Simulation summary

CaSnCl4 in C2/m was studied in r2SCAN+rVV10, where its computed band gap equals 3.20 eV. K3NpF6 in P21/c, no. 14 was studied in r2SCAN+U, where its other spins edge below the valence band top equals 5.01 eV and its other spins edge above the conduction band bottom equals 0.13 eV. Within r2SCAN+rVV10 shifted to the HSE06 gap, Tl4HoTm3S8 in R-3m, no. 166 is found to have a refractive index at 589 nm (across c) of 2.72 and a refractive index at 589 nm (along c) of 2.84. ordered MnCo2Ga0.5Al0.5 in P4/mmm, no. 123 was studied in r²SCAN, where its interband ε2 (0.5 eV) equals 61, its interband ε2 (0.75 eV) equals 28, its interband ε2 (1 eV) equals 21, its interband ε2 (1.25 eV) equals 22, its interband ε2 (1.5 eV) equals 19 and its interband ε2 (2 eV) equals 17. Within r²SCAN, Ca2PtCu3Sn4 in P-4m2, no. 115 is found to have a field gradient Vzz (Ca) of -0.40 ×10²¹ V/m², a field gradient's asymmetry (Ca) of 0.92, a quadrupole coupling size (Ca) of 0.393 MHz and a highest NQR line (Ca) of 0.076 MHz. FeCo3 in P-1, no. 2 was studied in r²SCAN, where its states at the Fermi level per eV per atom of its element (Fe 3d) equals 0.42 and its states at the Fermi level per eV per atom of its element (Co 3d) equals 0.72. Within r²SCAN, CaMgF4 in C2/c is found to have a field gradient Vzz (Ca) of -1.64 ×10²¹ V/m², a field gradient's asymmetry (Ca) of 0.47, a quadrupole coupling size (Ca) of 1.61 MHz, a highest NQR line (Ca) of 0.338 MHz, a field gradient Vzz (Mg) of -0.97 ×10²¹ V/m² and a field gradient's asymmetry (Mg) of 0.72. Within r²SCAN, LaNiPdGa2 in P4/nmm, no. 129 (remark: elastically unstable) is found to have a density of 8.04 g/cm³. RbScVCl6 in P-31c, no. 163 was studied in r2SCAN+U+rVV10, where its quadrupole coupling size (Sc) equals 0.172 MHz, its highest NQR line (Sc) equals 0.037 MHz, its field gradient Vzz (V) equals 0.016 ×10²¹ V/m², its field gradient's asymmetry (V) equals 0.00, its quadrupole coupling size (V) equals 0.020 MHz and its highest NQR line (V) equals 0.004 MHz. Within r²SCAN, Ti3TaC4 in Cmmm, no. 65 is found to have a permittivity at 633 nm (ε1) of 12 and a permittivity at 633 nm (ε2) of 12. Within r²SCAN, Sc8C3O4N in R-3m is found to have a plasma frequency of 3.50 eV, a rms Fermi velocity of 6.53 ×10⁵ m/s, a resistivity times mean free path of 26.4 ×10⁻¹⁶ Ω m², a lowest plasma frequency of 3.37 eV, a highest plasma frequency of 3.57 eV and a resistivity times mean free path along best axis of 25.5 ×10⁻¹⁶ Ω m². PrNi9Si2 in I41/amd was studied in r²SCAN, where its mean Bader basin volume (Pr) equals 17.8 Å³, its mean Bader basin volume (Ni) equals 11.9 Å³ and its mean Bader basin volume (Si) equals 11.0 Å³. FeGaO3 in P1, no. 1 was studied in r2SCAN+U shifted to the HSE06 gap, where its onset of direct absorption at 1 per μm equals 3.81 eV, its computed onset above band gap equals 0.24 eV, its onset of direct absorption at 10 per μm equals 4.00 eV, its direct absorption at 589 nm equals 0.00 per μm and its efficiency of an ideal solar cell 0.5 μm thick by direct absorption equals 0.4 %. Within r²SCAN, HfMn6Ga2Sn4 in P6/mmm, no. 191 is found to have a plasma frequency of 3.69 eV, a rms Fermi velocity of 4.44 ×10⁵ m/s, a resistivity times mean free path of 18.8 ×10⁻¹⁶ Ω m², a lowest plasma frequency of 3.34 eV, a highest plasma frequency of 3.86 eV and a resistivity times mean free path along best axis of 16.5 ×10⁻¹⁶ Ω m². Within r²SCAN, MgInGa in Amm2, no. 38 is found to have a formation energy of -0.05 eV per atom. Within r2SCAN+rVV10, HgSeCl in P-1, no. 2 is found to have an electron effective mass of 0.27 electron masses.